DFT results

HSE06 predicts that a Hf₂AlN(112̄0) slab (#166) (9.5 Å film) has a calculated bandgap energy of 0.0 eV.

HSE06 gives hafnium substituting for niobium (Hf_Nb) in LiNbCoAl (#216) (1 in 16) a calculated maximum gap around the Fermi energy of 0.937 eV and a calculated energy separation between the highest filled and lowest empty states of 0.000 eV.